{"compound": "Co3 O14 P4 Sr1", "space_group": "#14", "method": "r²SCAN+U", "density [g/cm³]": 3.97, "energy above competing phases [meV/atom]": -7}
{"compound": "Ni1 O5 P1 Y1", "space_group": "#2", "method": "r²SCAN+U+rVV10", "formation energy [eV/atom]": -2.7}
{"compound": "Pd3 Se1 (001)", "space_group": "#63", "method": "DFT (r2SCAN)", "surface energy [J/m2]": 0.8}
{"compound": "NbO(PO4) (niobyl phosphate)", "space_group": "#62", "method": "DFT (r2SCAN)", "formation energy [eV/atom]": -2.7}
{"compound": "Bi1 F3 Sc2", "space_group": "#63", "method": "r²SCAN+rVV10", "volume [Å³/atom]": 19}
{"compound": "O8 Si1 Ti3", "space_group": "#14", "method": "r²SCAN+U", "net magnetic moment [μB/atom]": 0.0}
{"compound": "Cr4 Cu1 S8 V1", "space_group": "#216", "method": "DFT (r2SCAN)", "bulk modulus [GPa]": 97}
{"compound": "Bi2 Si2 Zn1", "space_group": "#2", "method": "r²SCAN+rVV10", "net magnetic moment [μB/atom]": 0.0}
{"compound": "Ca4 N8 Ti3 V1", "space_group": "#99", "system": "double counting: fixed, bands: r2scan, kelvin: 600", "method": "r²SCAN+DMFT at 600 K with a fixed double counting", "magnetic ions' share of the states at the poorer edge of the gap by DMFT, taken as 0 if there is no gap or a wide band sets it [%]": 0.00}
{"compound": "YIrB", "space_group": "P63mc", "method": "DFT (r2SCAN)", "formation energy [eV/atom]": -0.7}
{"compound": "CoSi (cobalt monosilicide)", "space_group": "#62", "method": "DFT (r2SCAN)", "largest atomic moment [μB]": 0.72, "magnetisation [T]": 0.00, "lead of parallel spins over the best other order [meV per magnetic atom]": -32}
{"compound": "Hg1 Na4 Ni1 O3", "space_group": "#123", "method": "DFT (r2SCAN)", "shear modulus [GPa]": 20, "Young's modulus [GPa]": 52}
{"compound": "Ca4 P2 Te1", "space_group": "#122", "method": "r²SCAN+rVV10", "bulk modulus [GPa]": 48}
{"compound": "NiPdF4", "space_group": "P21/c", "method": "r²SCAN+U", "volume [Å³/atom]": 11}
{"compound": "CrMn4B3", "space_group": "I4/mcm", "system": "double counting: fixed, bands: r2scan, kelvin: 600", "method": "r²SCAN+DMFT at 600 K with a fixed double counting", "magnetic ions' share of the states at the poorer edge of the gap by DMFT, taken as 0 if there is no gap or a wide band sets it [%]": 0.00}
{"compound": "Mn1 O4 Tc1", "space_group": "#13", "method": "DFT (r2SCAN)", "volume [Å³/atom]": 10}
{"compound": "Rh1 Si1 Y1 Zn1", "space_group": "#19", "method": "DFT (r2SCAN)", "formation energy [eV/atom]": -0.8}
{"compound": "Li3WO4(OH)", "space_group": "Cc", "method": "DFT (r2SCAN)", "shear modulus [GPa]": 56, "Young's modulus [GPa]": 136}
{"compound": "La2 O6 Ti1 V1 (11-1)", "space_group": "#12", "method": "DFT (r2SCAN)", "remark": "may be polar", "surface energy [J/m2]": 1.5}
{"compound": "Mg2 N3 Nb1 (113)", "space_group": "#63", "method": "DFT (r2SCAN)", "remark": "may be polar", "surface energy [J/m2]": 1.6}
{"compound": "SiS2", "space_group": "P42/nmc", "method": "r²SCAN+rVV10", "computed least direct gap [eV]": 2.30}
{"compound": "Ge7 Rb7 Si1 Te12 Tl1", "space_group": "#1", "method": "hybrid DFT (HSE06)", "computed least direct gap [eV]": 1.73, "computed band gap with spin-orbit coupling [eV]": 1.62}
{"compound": "AlSi6", "space_group": "Imma", "method": "DFT (r2SCAN)", "volume [Å³/atom]": 20}
{"compound": "Mn1 Nb7 Se14", "space_group": "#174", "method": "r²SCAN+rVV10", "density [g/cm³]": 5.97, "energy above competing phases [meV/atom]": 46, "cohesive energy [eV/atom]": 5.02, "states at Fermi level [per eV per atom]": 0.37}
{"compound": "Mn6Fe2W3O18", "space_group": "P1", "system": "transition: Curie", "method": "HSE06 fit to orders", "Curie-Weiss temperature by the fit to orders in HSE06 [K]": -451}
{"compound": "Mg2HfV", "space_group": "P4/m", "method": "DFT (r2SCAN)", "largest atomic moment [μB]": 1.96, "magnetisation [T]": 0.00, "size of the spin polarisation at Fermi level [%]": 0.00}
{"compound": "Cu4 Mg1 Zr1", "space_group": "#216", "method": "DFT (r2SCAN)", "bulk modulus [GPa]": 128}
{"compound": "Ba3 Nb2 O12 Re2", "space_group": "#224", "method": "hybrid DFT (HSE06)", "formation energy [eV/atom]": -2.5}
{"compound": "Ca1 F2 Se4 Sn2", "space_group": "#166", "method": "r²SCAN+rVV10", "formation energy [eV/atom]": -1.6}
{"compound": "Au2 Co2 O5", "space_group": "#164", "method": "r²SCAN+U", "remark": "the magnetic order is undecided", "largest atomic moment [μB]": 2.59, "magnetisation [T]": 0.31, "size of the spin polarisation at Fermi level [%]": 61, "lead of parallel spins over the best other order [meV per magnetic atom]": 3}
{"compound": "Mo1 O7 Si2", "space_group": "#100", "method": "r²SCAN+rVV10", "volume [Å³/atom]": 15}
{"compound": "Co1 Mg3 Mn1 Ni1", "space_group": "#216", "method": "DFT (r2SCAN)", "net magnetic moment [μB/atom]": 0.0}